According to hybrid DFT (HSE06), the (010) surface of Na2CrF4 in P21/c (14.0 Å film) has a calculated E_gap of 3.2 eV.

According to hybrid DFT (HSE06), the (010) surface of ScO2 (scandium dioxide) in No. 12 (thickness t = 8.4 Å) has a calculated E_gap of 4.1 eV.